Task: estimate the r2SCAN+rVV10 result for the band of the antisymmetric N-H stretch of NH2 bonded to Mo and N (one mode per cell) at the reacting site after the step N2H4 → NHNH2* + H* (N2H4 dissociates at a bond to H) on Mo(110), with half a layer of O in threefold hollows (2×1) (1.1 nm² cell) (remark: such values missed their lab check in r2SCAN+rVV10; the product may have lower forms).
Answer: harmonic wavenumber 3440 cm⁻¹, Morse-corrected vibrational frequency 3273 cm⁻¹ and vibrational wavenumber in the harmonic approximation with hydrogen exchanged for deuterium 2542 cm⁻¹

Task: estimate the r2SCAN on HSE06 geometries result for a substitutional Ca impurity at the Y site complexed with a substitutional Ca impurity at the Y site in cubic Y₂O₃ [Ia3̄, no. 206] (charge -1, spin 1/2, on the Y site with 6 O at a mean 2.28 Å and the Y site with 6 O at a mean 2.28 Å, about C1 symmetry, nucleus: O with 3 Y at 2.24 to 2.27 Å and 1 Ca at 2.38 Å, 2.98 Å from the atom with the most spin) (remark: this charge is never the stable one; in a test radical the isotropic part was over 25% off the all-electron value).
Answer: a_iso(¹⁷O) -7.70 MHz and anisotropic part b of the ¹⁷O hyperfine interaction (A∥ = a_iso + 2b) -8.89 MHz

Q: What does HSE06 hybrid DFT give for an Al vacancy near the interface of SiO₂ on polar Al₀.₂₅Ga₀.₇₅N surfaces (1.4 Å deep in Al₀.₂₅Ga₀.₇₅N from interface 2, the N-polar (0001̄) face of Al₀.₂₅Ga₀.₇₅N in contact with SiO₂, 4-fold N coordinated) (remark: one site in one model; the defect moves or rebonds away from this site; includes a wider rearrangement of the stack; not converged with the cell's size; this method missed its lab check; includes rebonding)?
A: The ET,vert(+2→+1) − EV(Al₀.₂₅Ga₀.₇₅N) is 2.77 eV, the relaxation energy after the vertical transition from charge +2 to +1 is 1.52 eV, the ET,vert(+1→+2) − EV(Al₀.₂₅Ga₀.₇₅N) is 0.23 eV, the relaxation energy after the vertical transition from charge +1 to +2 is 1.02 eV and the 1D configuration coordinate offset ΔQ, charge states +2/+1 is 28.1 amu^½ Å.

Task: estimate the HSE06 hybrid DFT result for Ge on Si's site near the interface of HfO2/SiO2 on Si(001) (1.2 Å into the amorphous SiO2 from interface 2, the first interface of SiO2 with HfO2, at a site bonded to 4 O) (remark: one site in one model; includes a wider rearrangement of the stack; this method missed its lab check).
Answer: effective correlation energy U for defect charge q = -1 -1.47 eV

Q: What does PBEsol on r2SCAN geometries give for zinc in place of an tantalum atom in amorphous Ta₅₀C₂₅N₂₅ (site-averaged) (remark: not checked against measurements; a learned potential made the glass; only 2 sites gave a value; sites were chosen for an easy hop of the host's atom)?
A: The energy barrier for hopping into an adjacent Ta vacancy is 0.08 eV.

Q: What does r2SCAN meta-GGA give for LiNbO3 [R3c] (LiNbO3-type structure, in biaxial tension in (11-20), equal strains in the plane, free along its normal) (remark: past the first instability in r2SCAN)?
A: The in-plane normal stress along [11̄00] at maximum stress (tension positive) is 9.10 GPa and the tension-positive in-plane direct stress at right angles to [11̄00] at the highest stress reached is 17.9 GPa.

Task: estimate the optB88-vdW//rev-vdW-DF2 result for atomic Cl adsorbed on Ni/Si-terminated NiSi(111) precovered with 1.3 iPr-amd per nm² (1.54 nm² cell, iPr-amd: N,N'-diisopropylacetamidinate) (remark: the same calculation in rev-vdW-DF2 missed its lab check on clean surfaces; the clean surface's cell may differ in width).
Answer: shift in adsorption energy vs. the clean surface (positive if weaker) -0.05 eV

Q: What does r2SCAN with semicore states give for an O atom (bonded to 1 In and 2 Ga at 1.83 to 2.16 Å) in amorphous 1:4:1 indium-gallium-zinc oxide (defect-free quenched configuration #7) (remark: such values missed their lab check; a learned potential made the glass)?
A: The C_Q (e²qQ/h) of ¹⁷O is 4.74 MHz.

Task: estimate the rev-vdW-DF2 result for the band of the antisymmetric deformation of CH3 bonded to Ge (2 modes per cell) at the reacting site after the step GeH3CH3(g) → GeH2CH3* + H* (at the two atoms of one dimer (bare Si and bare Si)) on clean (2 × 1) Si(001) surface (2.4 nm² surface cell) (remark: the product may have lower forms).
Answer: intensity-weighted mean harmonic frequency 1405 cm⁻¹

Q: What does r2SCAN meta-GGA give for an O atom (bonded to 2 In and 2 Zn; 3.57 Å from the defect) at an O vacancy with one H 3.4 Å away (charge -1; as H on metal; the missing O was bonded to 1 In, 1 Ga and 2 Zn; the metals nearest to the vacant site are In at 1.4 Å, In at 2.1 Å, In at 2.1 Å, Zn at 3.0 Å and Ga at 3.4 Å) in amorphous In-Ga-Zn oxide (In:Ga:Zn = 4:2:3) (remark: not checked against measurements; a learned potential made the glass; metals trap two of the electrons, and in HSE06 such forms are almost never as stable as charge +1; without the cell's charged background, about 0.2 eV higher per unit of positive charge; with the core hole its sign may differ)?
A: The O 1s XPS binding energy shift (initial-state approximation) referenced to the mean of all O sites in the defect-free film is 0.03 eV and the O 1s binding energy shift without final-state effects, relative to the same atom in the absence of the defect is -0.23 eV.

Task: estimate the binary-encounter-Bethe (BEB) theory on G0W0 levels//ωB97X-D3(BJ) result for gaseous GaF3(PMe3) (name: trifluoro(trimethylphosphine)gallium) (remark: this method missed its lab check).
Answer: maximum total electron-impact ionization cross section 18.2 Å²

Task: estimate the DFT-LDA result for ZrO₂ + 6.25 at.% Y + 3.12 at.% W (cation basis), orthorhombic Pbca, antipolar (unstressed, disorder represented by a single Zr₂₉Y₂WO₆₄ quasirandom cell) (remark: not checked against measurements).
Answer: energy relative to the polar o-phase (Pca2_1) -14.2 meV per formula unit